First-principles data

1. η-carbide-type Ti4Ni2O: MS2 formation energy from the elements -1.10 eV per atom